Calculated properties

Compound; Symmetry; Method; Remark; Heat of formation [eV/atom]
UAsSe; P4/nmm; r2SCAN meta-GGA; -; -1.3
Co3Rh5; P4/mmm; DFT-LDA; doubtful: it includes the strain energy of another functional's geometry; 0.1